At the r2SCAN+rVV10 level, rutile-type TiO₂ ((111) film clamped to the lattice of WO2, space group C2/c) (remark: not checked against measurements) shows a relative contribution of O orbitals to the VB edge of 0.96, a Ti contribution to the conduction band minimum of 0.94 and an O contribution to the conduction band minimum of 0.06. At the r2SCAN level, an O atom (bonded to 2 In and 1 Ga; 3.47 Å from the defect) at an O vacancy holding one H (charge -1; as H on metal; the missing O was bonded to 2 In and 2 Zn; nearest metals Zn at 1.9 Å, In at 2.0 Å, In at 2.5 Å, Zn at 2.8 Å and In at 3.5 Å) in amorphous InGaZnO₄ quenched at 270 K/ps (remark: such values missed their lab check; a learned potential made the glass; metals trap two of the electrons, and in HSE06 such forms are almost never as stable as charge +1; includes a lasting rearrangement of the glass) shows a ¹⁷O quadrupole coupling constant (C_Q) of 5.65 MHz and a η (EFG) of 0.35. According to PBE0-D3(BJ)/SMD//B3LYP-D4 with 12 explicit outer waters, the reaction [Zn(C₆H₄O₂)(H₂O)₄] + C₆H₄O₂²⁻ ⇌ [Zn(C₆H₄O₂)₂(H₂O)]²⁻ + 3 H₂O in aqueous solution (ligand, in any protonation state: catecholate) (remark: the same calculation in ωB97M-V/SMD missed its lab check; the method's mean absolute error on like measurements is 2.2 log units) has a log stability constant (log₁₀ K) at 25 °C of 11.3. At the LAK + defect scattering theory level, interstitial Ti in Ni2Al3 (P-3m1) (remark: not checked against measurements) shows an orientationally averaged specific residual resistivity (dilute limit) of 23.2 μΩ cm per at.%.